Simulation summary

| formula | case | functional | remark | (+3/+2) charge transition level above the VBM of amorphous InGaZnO<sub>4</sub> [eV] |
|---|---|---|---|---|
| defect complex of an oxygen vacancy and an added nitrogen atom near the a-SiO<sub>2</sub>/a-InGaZnO<sub>4</sub> heterointerface | within non-crystalline InGaZnO<sub>4</sub>, 3.1 Å from interface no. 2 | r2SCAN meta-GGA | one site in one model; a metastable level in HSE06; the glass itself may hold the carrier; includes a wider rearrangement of the stack; the same calculation in HSE06 missed its lab check | 0.63 |